r2SCAN meta-GGA run on Sb2O5 (C2/c) finished: static k value = 13.2; vs expt.: Sb2O5 (phase not stated): static permittivity 20 (anodic passive film on the metal)
r2SCAN meta-GGA run on tetragonal BaLaFe₂O₆ (P4/mmm) finished: net magnetization = 0.00 Bohr magnetons per atom